Simulation summary

- AuAsS (space group Pnma): DFT-HSE06 ΔH_f 0.02 eV per atom
- Nb3VPt6Zn2 (space group I4mm): DFT-PBEsol ΔH_f -0.64 eV per atom
- HgBe4S5 (space group I-4m2): PET-MAD-S 1.6+D3(BJ) (machine-learned potential) ΔH_f -1.04 eV per atom
- Ti3VC3N (space group Amm2): r2SCAN+D3(BJ)-ATM+SOC ΔH_f -1.19 eV per atom
- CaCuGa2Si (space group Imm2): PET-OMat-S (machine-learned potential) ΔH_f -0.35 eV per atom
- Mg2NiAl3 (space group P63/mmc): DFT-r2SCAN ΔH_f -0.26 eV per atom
- Hf3NbRu2 (space group I-4m2): DFT-r2SCAN ΔH_f -0.44 eV per atom
- Lu2N (space group R-3m): DFT-PBEsol ΔH_f -1.22 eV per atom